When the elementary step CO2* → CO* + O* on CO-precovered Ru(0001) (5.9 CO/nm²) (1.02 nm² cell) is calculated with harmonic transition-state theory on RPBE//rev-vdW-DF2 (remark: any barrier to entering the layer is left out), the log10 of the reaction probability per collision from the gas (300 °C, if the layer doesn't block it) is -10.6.